compound, space group, system, theory, result
NiIrSi, Pnma, (210) surface, the study of adsorption in HSE06 (starting from r²SCAN's structures), E_ads(H) from HSE06 -0.76 eV; HSE06 adsorption energy of CO -2.181 eV; HSE06 adsorption energy of H relative to that of CO 1.42 eV
Mn5Sr5O13, P4/m, (110) slab, the study of adsorption in HSE06 (starting from r²SCAN's structures), E_ads(H) from HSE06 -1.11 eV